* clean Al(111), ordered monolayer of the carboxylic acid C13H26O2 (R-COOH → RCOO* + ½ H2, R = dodecyl), 4.15 molecules per nm², 2 per cell: rev-vdW-DF2 (remark: this kind of calculation missed its lab check; such tilts were far too large) average tilt of the tails away from the perpendicular to the surface 44 °
* hydroxylated monoclinic-phase HfO2(001) at 7.6 bridging OH per nm², reaction O-H* + O-SiH(NMe2)2* → (O)2SiH(NMe2)* + HNMe2 (later ligand exchange; following O-H* + SiH(NMe2)3 → O-SiH(NMe2)2* + HNMe2; the grafted Si is bonded to one O of the surface), 1.06 nm² cell: rev-vdW-DF2//r²SCAN+rVV10 (remark: not checked against measurements) ΔE_rxn (to separated products) 0.92 eV, ΔEr (to separated products, best site found) 0.17 eV
* HfZrO4 (Pc), Ta on Hf's site next to interstitial O, an ordered alloy, in its lowest form at each charge: HSE06 (remark: not checked against measurements) relaxation volume ΔV_rel of the -2 charge state, Fermi energy at the valence band edge 5.7 Å³, charge-state -2 relaxation volume, Fermi level pinned to the conduction band edge 2.2 Å³
* a shorted capacitor of wurtzite Al0.67Sc0.33N (0001) between Pt(111) electrodes, 8 cation planes thick, ordered alloy with zigzag chains of the rarer cation, fcc Pt strained to fit the film, abrupt single-domain model, with 1 N removed and 1 O added for each outermost cation at its top interface, at the bottom electrode: spin-polarized r²SCAN+rVV10 on geometries relaxed without spin (remark: the same calculation in r2SCAN+rVV10 missed its lab check; a band edge is near the Fermi level in r2SCAN+rVV10, so carriers may spill into the film; includes any change in the interface's bonding) ΔΦB for electrons (P away from electrode − P toward electrode) -0.62 eV
* α-cristobalite SiO2(101) with 4.9 single silanols per nm², reaction O-H* + VOCl3 → O-VCl3(OH)* (addition across a double bond), 1.63 nm² cell: HSE06-D3(BJ)//r²SCAN+rVV10 (remark: not checked against measurements; a lower path may exist) activation barrier from the adsorbed state 1.09 eV, ETS relative to separated reactants 0.54 eV, backward reaction barrier 0.65 eV, overall activation energy, largest rise from any state to a later one 1.09 eV
* gas-phase dissociative ionization e⁻ + Si(NMe2)3(OH) → Si(NMe2)2(OH) + NMe2⁺ (rearranged) + 2 e⁻: ωB97M-V//ωB97X-D3(BJ) (remark: not checked against measurements) thermodynamic threshold energy at 0 K 10.11 eV
* diamond cubic Si, O in an interstitial position paired with a substitutional Zn dopant (O_i–Zn_Si), net spin 0 μB at charge 0 and 1 μB at charge -1, in a metastable form at charge 0: HISS (remark: such values missed their lab check) FWHM at 0 K of the luminescence from hole capture by a centre of charge -1 0.15 eV
* fluorinated alpha-Al2O3 (0001) with 15.3 bridge-bonded F/nm², recoil ejection of F from the surface, kick 50° from the outward normal at a random open azimuth to the F atom, which has 2 F-Al bonds to the surface and is outermost, 1.37 nm² cell at 0 K: RPBE on r²SCAN geometries (remark: not checked against measurements) unrelaxed removal energy of neutral F (all atoms fixed) 7.18 eV
* 4H-SiC (P63mc), Si-on-C antisite defect paired with substitutional Cl on the C site (SiC–ClC), 4H polytype, charge +2, spin 1/2, on the hexagonal site of C and the quasi-cubic site of C, about Cs symmetry, nucleus: C with 4 Si at 1.87 to 1.90 Å, 4.37 Å from the atom with the most spin, mean of 2 alike: PBEsol on HSE06 geometries carbon-13 contact hyperfine coupling 19.8 MHz, ¹³C anisotropic hyperfine parameter b (A∥ = a + 2b) 1.02 MHz, N↑ − N↓ in the atom's Voronoi cell 0.012 electrons
* rhombohedral LaAlO3 (R-3c), O-site vacancy paired with substitutional Hf on the Al site (VO–HfAl), in its lowest form at each charge: r2SCAN (remark: rough, as the host's stress is far from linear; the supercell may bias an open shell's anisotropy; not checked against measurements) lowest of the three principal elastic dipole components, charge -1, Fermi level pinned to the VBM (positive = lattice dilation) 13.0 eV, median eigenvalue of Pij for q = -1 and EF = Ev (positive = lattice expansion) 16.9 eV, largest elastic dipole eigenvalue at charge -1, Fermi energy at the valence-band maximum (positive if the lattice expands) 19.1 eV
* Ta diffusion in bulk Mo: PBEsol (remark: the same calculation in r2SCAN missed its lab check) total activation energy for diffusion 4.30 eV
* unsupported 6-cation-layer ZrO2 (001) slab cleaved from the monoclinic P21/c phase, 2×1 cell, bare, doped with 1 Sn for Zr per 54 Å² cell, dopants in the second cation layer: r²SCAN+rVV10 (remark: not checked against measurements; the k-mesh can miss a band edge) ionisation potential of the dopant-side surface 8.06 eV, ionization energy at the surface far from the dopants 7.93 eV, EEA at the dopant-side face 4.03 eV, far-side electron affinity 3.90 eV, calculated band gap (counting any surface states) 4.0 eV
* B4 ZnO, substitutional Li on the Zn site paired with substitutional In on the Zn site (LiZn–InZn), in its lowest form at each charge: HSE06 (remark: not checked against measurements) relaxation volume in charge state 0 3.4 Å³, strain derivative of the formation energy in charge state 0 under tensile biaxial strain in the (001) plane -59 meV/%, strain derivative of the defect formation energy for uniaxial stress along [100] (tensile strain positive), charge state 0, minimum over defect orientations -18 meV/%, strain sensitivity of the defect formation energy under [100] uniaxial tensile stress, signed maximum over orientations (q = 0) -15 meV/%
* β-Si3N4(0001) with no adsorbed species, band of the C-H stretch of CH3 bonded to N (the lower in wavenumber of 2 such; one mode per cell) at the reacting site after the step SiMe3(NMe2) → SiMe3* + NMe2*, 1.5 nm² cell: PBEsol (remark: such values missed their lab check in r2SCAN+rVV10; the product may have lower forms) harmonic vibrational wavenumber ν̃ 2865 cm⁻¹
* Si2N2O (Cmc21), O-on-N antisite defect paired with substitutional C on the N site (ON–CN), charge +1, spin 1/2, about C1 symmetry, nucleus: Si with 2 O at 1.59 to 1.78 Å, 1 N at 1.69 Å and 1 C at 1.79 Å, 1.79 Å from the atom with the most spin: r²SCAN on HSE06 geometries N↑ − N↓ in the atom's Voronoi cell 0.014 electrons
* fragmentation of adsorbed WF6 into adsorbed WF5 and one fluorine adatom on the Si-terminated (112) face of tetragonal WSi2 with silicon predeposited at an areal density of 14.5 atoms/nm², 1.24 nm² cell: r²SCAN+rVV10//rev-vdW-DF2 (remark: the same calculation in rev-vdW-DF2 missed its lab check on clean surfaces' barriers; the search may have missed a lower arrangement of the layer; the saddle is mainly another motion than the bond's breaking; it binds differently on the clean surface; the clean surface's value is doubtful; the top lies below the separated reactants or products) transition-state destabilization relative to the clean surface, both energies referenced to the gas (positive = less stable) 0.81 eV